Simulation summary

Calculations on an O vacancy near the interface of SiO2 on Si3N4 (model 2) (1.3 Å into the amorphous SiO2 from interface 1, at a site bonded to 2 Si) with r2SCAN (remark: one site in one model; shallow levels aren't counted; includes a wider rearrangement of the stack) yield a stable charge state at the VBM of amorphous Si$_{3}$N$_{4}$ of 0.00 e and a stable charge q with the Fermi energy at the amorphous Si$_{3}$N$_{4}$ conduction-band edge of -2 e.
With HSE06, we obtain for N vacancy near the amorphous Al$_{2}$O$_{3}$/amorphous Si$_{3}$N$_{4}$ interface (3.1 Å into the amorphous Si3N4 from interface 2, at a site bonded to 3 Si) (remark: one site in one model; shallow levels aren't counted) a stable charge state at the VBM of amorphous Si$_{3}$N$_{4}$ of 3 e and a stable charge q with the Fermi energy at the amorphous Si$_{3}$N$_{4}$ conduction-band edge of -1 e.